Simulation summary

compound & system & functional & remark & result \\
\hline
a-As₁₇Ge₄₆Se₁₃Te₂₄ & - & r²SCAN+rVV10 & a learned potential made the glass; this method failed its lab check; its conductivities tend to be low & Allen-Feldman thermal conductivity at 300 K 0.180 W/(m K); thermal diffusivity at 300 K 0.126 mm²/s \\
a-Ge₁₇Se₆₈Te₁₅ & - & r²SCAN+rVV10 & a learned potential made the glass; this method failed its lab check; its conductivities tend to be low & Allen-Feldman thermal conductivity at 300 K 0.126 W/(m K); thermal diffusivity at 300 K 0.100 mm²/s \\
a-Hf₀.₁₆₆₇Si₀.₁₆₆₇O₀.₆₆₆₇ & As at the O position, mean over sites & HSE06 & this method failed its lab check; a learned potential made the glass & effective correlation energy U (charge 0) 0.48 eV \\
a-As₃₃Ge₃₅Se₃₂ & - & r²SCAN+rVV10 & a learned potential made the glass & density 4.80 g/cm³ \\
a-TiO₂-Ta₂O₅-Nb₂O₅ (13.1 mol% Ta₂O₅ and 11.9 mol% Nb₂O₅, balance TiO₂) & - & r²SCAN+rVV10 & a learned potential made the glass & Cahill-Pohl minimum thermal conductivity at 300 K 1.0 W/(m K); Cahill-Pohl minimum thermal conductivity at high temperature 1.1 W/(m K); longitudinal speed of sound 5.31 km/s; transverse speed of sound 2.86 km/s \\
a-HfOxNy (N/(N+O) = 0.46) & - & r²SCAN+rVV10 & a learned potential made the glass & harmonic heat capacity (500 K) 0.288 J/(g K); harmonic heat capacity (600 K) 0.297 J/(g K) \\
amorphous In79W13Si8 oxide & - & r²SCAN+rVV10 & a learned potential made the glass & electronic dielectric constant 4.11; static dielectric constant 13.9 \\
a-La₀.₄O₀.₆ & Pt at the La position & HSE06 & this method missed its lab check; a learned potential made the glass & standard deviation over sites of the vertical level above valence band (charge +1 to 0) 1.43 eV; standard deviation over sites of the vertical level above valence band (charge 0 to +1) 0.27 eV; standard deviation over sites of the vertical level above valence band (charge 0 to -1) 0.55 eV; standard deviation over sites of the vertical level above valence band (charge -1 to 0) 0.11 eV; standard deviation over sites of the vertical level above valence band (charge -2 to -1) 0.19 eV; standard deviation over sites of the vertical level above valence band (charge -2 to -3) 0.23 eV \\
a-Ta₀.₂₈₅₇O₀.₇₁₄₃ & As at the Ta position, mean over sites & HSE06 & this method missed its lab check; a learned potential made the glass & vertical level above valence band (charge -2 to -1) 0.83 eV; vertical level below conduction band (charge -2 to -1) 4.05 eV \\
Ni₂₉W₇₁ amorphous alloy & - & r2SCAN & a learned potential made the glass; some cells are partly ordered; this method failed its lab check & total thermal conductivity at 300 K 6.02 W/(m K); electronic thermal conductivity at 300 K 5.45 W/(m K); vibrational thermal conductivity at 300 K 0.57 W/(m K) \\
a-Hf₀.₇₁La₀.₂₃Al₀.₀₆OxNy (N/(N+O) = 0.36) & - & r²SCAN+rVV10 & a learned potential made the glass; this method failed its lab check; its conductivities tend to be low & Allen-Feldman thermal conductivity (600 K) 0.873 W/(m K) \\
a-As₂₈Se₃₆Si₃₆ & - & r²SCAN+rVV10 & a learned potential made the glass & density 3.59 g/cm³ \\
a-Al₂O₃-TiO₂-TeO₂ (21.2 mol% Al₂O₃ and 8.5 mol% TiO₂, balance TeO₂) & - & r²SCAN+rVV10 & a learned potential made the glass & harmonic heat capacity (100 K) 0.195 J/(g K); harmonic heat capacity (150 K) 0.282 J/(g K); harmonic heat capacity (200 K) 0.351 J/(g K); harmonic heat capacity (250 K) 0.405 J/(g K); harmonic heat capacity (300 K) 0.445 J/(g K); harmonic heat capacity (400 K) 0.500 J/(g K) \\
a-Al₀.₆Si₀.₃₂B₀.₀₈OxNy (N/(N+O) = 0.5) & - & r²SCAN+rVV10 & a learned potential made the glass & density 2.937 g/cm³; Young's modulus 181.786 GPa; mean coordination of the cations 4.121; mean bond length 1.785 Å; formation energy -2.089 eV/atom \\
a-Sb₂₁Se₂₄.₅Te₅₄.₅ & - & HSE06 & a learned potential made the glass & theoretical gap without tail states 1.229 eV \\
a-Ta₂O₅-SiO₂-La₂O₃ (38.7 mol% SiO₂ and 10.5 mol% La₂O₃, balance Ta₂O₅) & - & r²SCAN+rVV10 & a learned potential made the glass; this method failed its lab check; its conductivities tend to be low & Allen-Feldman thermal conductivity (600 K) 0.753 W/(m K) \\